When the (100) surface of CsPO2H2 in Pnma (12.7 Å film) is calculated with HSE06, the distance between the film's outermost nuclei is 12.86 Å and the shortest distance between two atoms is 1.421 Å.

We ran MS0 on Zr5Ge3N in P63/mcm and found that its density of states within about 0.4 eV of the Fermi level is 0.437 states/eV per atom.

We ran vdW-DF3-opt1 on Pb substituting for Nb (5-fold site) in BaNb4O6 in P4/mmm (1 in 16) (remark: doubtful: it includes the strain energy of another functional's geometry) and found that its substitution energy is 5.1 eV.

We ran r2SCAN on Pb2Sn2SeSTe2 in Pmm2 (remark: doubtful: the cell and its end members may not have kept one structure) and found that its energy of mixing from PbSnSeTe and PbSnSTe in the Pmm2 structure is 2.945 meV/atom.

When the (101) surface of RuAl2 in I4/mmm (14.6 Å film) is calculated with WC, the work function is 4.4 eV.

When the (11-20) face of Ta2WMoC4 in P3m1 (t_film = 5.9 Å) is calculated with SG4, the work function is 4.1 eV.

We ran r2SCAN on germanium on the silicon site in TaNiSi in R-3m (1 out of 8) and found that its substitution energy is 0.5 eV.

When the (001) face of anti-rutile Ti2N (t_film = 4.5 Å) is calculated with r2SCAN, the density of states within about 0.2 eV of the Fermi level is 0.962 states/eV per atom.

When Y4Mn3Re3Ni2Si8 in I-42m is calculated with r2SCAN, the density is 7.223 g/cm³, the mean distance to the nearest neighbour is 2.532 Å, the lattice constant a is 5.623 Å, the lattice constant c is 20.66 Å, the mean distance from Mn to its 4 nearest neighbours is 2.426 Å and the mean distance from Re to its 4 nearest neighbours is 2.410 Å.

When Sc2AgAuSn2S8 in Imm2 is calculated with LDA (remark: doubtful: it includes the strain energy of another functional's geometry), the energy of mixing from ScAgSnS4 and ScAuSnS4 in the Imma structure is -0.529 meV/atom.

We ran PBEsol on Sb substituting for Ta in TaCo2Al in Fm-3m (1 in 8) and found that its density of states within about 0.4 eV of the Fermi level is 0.644 states/eV per atom, its spin polarisation near the Fermi level is -10.68 %, its net spin moment of the cell is 13.87 μB and its largest spin moment on one atom is 0.969 μB.

When LaRhP in P63/mmc is calculated with r2SCAN, the energy of formation is -1.4 eV/atom.

When the (10-10) face of RhPd2In6 in P-3m1 (t_film = 7.8 Å) is calculated with r2SCAN, the surface energy is 1.0 J/m2.

When the neutral tin vacancy (10-fold site) in BaSn4Sb2 in R-3m (cell size N_atoms = 28) is calculated with PBEsol, the mean outward shift of the defect site's first shell of neighbours is 0.039 Å and the largest shift of a host atom is 0.200 Å.

When manganese on the silicon site in thortveitite-type Sc2Si2O7 (1 out of 6) is calculated with HSE06, the computed widest gap near the Fermi level is 2.933 eV, the computed gap between filled and empty levels is 2.933 eV, the net spin moment of the cell is 3 μB and the largest spin moment on one atom is 2.744 μB.

When the (100) face of Ba2SbSnP in P21/m (t_film = 7.4 Å) is calculated with TM (remark: doubtful: it includes the strain energy of another functional's geometry), the surface energy is 0.3 J/m2.

We ran r2SCAN on the (110) face of LaZnAl in C2/m (t_film = 7.9 Å) and found that its surface energy is 1.4 J/m2.

When changchengite (IrBiS) is calculated with PET-OMAD-S (machine-learned potential), the bulk modulus is 139 GPa.

We ran HSE06 on the (100) face of MnCu2Zn6 in C2/m (t_film = 10.5 Å) (remark: not the ground state) and found that its computed band gap is 0.0 eV.

We ran HSE12s on a neutral aluminum antisite on the carbon site (next to 6 W) in NbWAlC in P-3m1 (cell size N_atoms = 32) and found that its density of states within about 0.4 eV of the Fermi level is 0.319 states/eV per atom.

We ran r2SCAN on the (010) surface of Pb4SSeTe2 in C2/m (4.4 Å film) and found that its mean distance to the nearest neighbour is 2.840 Å, its distance between the film's outermost nuclei is 2.203 Å and its shortest distance between two atoms is 2.711 Å.

We ran TASK on bismuth on the nickel site (6-fold site) in Ni2Mo3O8 in P63mc (1 out of 4) and found that its net spin moment of the cell is 4.995 μB.

We ran HISS+SOC on the (11-20) face of Th2N2S in P-3m1 (t_film = 4.0 Å) and found that its computed smallest direct gap is 2.697 eV.

When Tl3InTe2 in Cm is calculated with PET-OMAD-S (machine-learned potential), the transverse speed of sound in a polycrystal is 1.051 km/s and the elastic Debye temperature is 109.0 K.